DFT results

When CsAg (Cmcm, no. 63) is calculated with HSE06+D3, the calculated electronic band gap is 0.0 eV. When YBeSiN3 (Cc) is calculated with r2SCAN meta-GGA, the calculated electronic band gap is 2.1 eV.